Calculated properties

Crystal	Symmetry	Case	Functional	Remark	Energy of substitution [eV]
Fe3Al2Si	P-3m1	In substituting for Si, 1 in 9	LDA	doubtful: it includes the strain energy of another functional's geometry	4.54
Bi2S2Se	-	Br-for-Se substitution in a sheet, substitution level 1/7	HSE06	doubtful: it includes the strain energy of another functional's geometry	0.36
RbFeS2	Immm	Mg-for-Fe substitution, substitution level 1/8	PET-OMat-S (machine-learned potential)	-	-1.14
La2CuO4 (lanthanum cuprate)	Cmce	Bi-for-Cu substitution, substitution level 1/4	r2SCAN	-	2.24
YSc2InN4	Cmmm	Ge-for-In substitution, substitution level 1/6	r2SCAN	doubtful	1.27
La9ScSn2	P4/mmm	Al-for-Sn substitution, substitution level 1/4	r2SCAN+SOC	-	1.25
hcp Ag	P63/mmc	Mo substituting for Ag, 1 in 36	TM	doubtful: it includes the strain energy of another functional's geometry	2.94
chalcopyrite zinc silicon arsenide	-	Sb-for-As substitution, substitution level 1/16	SOGGA	-	0.67